DFT results

## Ba3Au3Ag2 (P21/m), In substituting for Ag, 1 in 8
PET-MAD-S 1.6 (machine-learned potential) results
substitution energy: -0.31 eV